crystal & symmetry & case & functional & remark & result \\
\hline
Eu$_2$PBr (11$\bar{2}$0) surface & R$\bar{3}$m, no. 166 & 6.3 Å thick layer & hybrid DFT (HSE06) & - & magnetic moment 3.5 μB per atom \\
HgMg$_2$Se$_2$Te & Cmc2$_1$, no. 36 & - & SevenNet-0 (machine-learned potential) & - & bulk modulus 40 GPa \\
GaPt$_2$Zr$_2$ (100) surface & C2/c, no. 15 & 8.8 Å thick layer & HSEsol & - & work function 4.0 eV \\
CuNiCo$_2$ & I$\bar{4}$m2, no. 119 & - & DFT (PBEsol) & - & magnetic moment 1.0 μB per atom \\
InTa$_2$Se$_2$S$_2$ & Cm, no. 8 & - & DFT (r2SCAN) & - & lattice constant a 6.809 Å; lattice constant b 16.05 Å; lattice constant c 3.424 Å \\
Co$_9$YSi$_2$ & I4$_1$/amd, no. 141 & - & PET-OMat-S (machine-learned potential) & - & formation energy -0.3 eV per atom \\
CuNi$_8$ & I4/mmm, no. 139 & - & DFT (PBEsol) & - & density of states within about 0.4 eV of the Fermi level 1.516 states/eV per atom; spin polarisation near the Fermi level -59.48 %; largest spin moment on one atom 0.589 μB \\
In$_2$Pd$_4$Ti$_3$ (10$\bar{1}$0) surface & P$\bar{3}$m1, no. 164 & 7.7 Å thick layer & LDA+SOC & - & magnetic moment 0.1 μB per atom \\
Si$_2$C & I$\bar{4}$m2, no. 119 & Si-site Bi (next to 4 C), 1 out of 20 & PBEsol+SOC & - & substitution energy 4.2 eV \\
SnAg$_2$PdMg$_4$ & R$\bar{3}$m, no. 166 & neutral Mg-site vacancy (14-fold site), relative to the pure elements, supercell of 32 atoms & DFT (PBEsol) & doubtful: the cell isn't fully relaxed & formation energy 1.2 eV \\
ordered Sn$_{0.5}$Ge$_{0.5}$Se$_{0.5}$Te$_{0.5}$ & Pm, no. 6 & neutral Te-site vacancy, relative to the pure elements, supercell of 32 atoms & DFT (r2SCAN) & doubtful: it includes the strain energy of another functional's geometry & formation energy 1.6 eV \\
α-Y$_2$NCl$_3$ & - & neutral N-site vacancy, 24-atom supercell & DFT (r2SCAN) & - & mean outward shift of the defect site's first shell of neighbours 0.054 Å; largest shift of a host atom 0.192 Å \\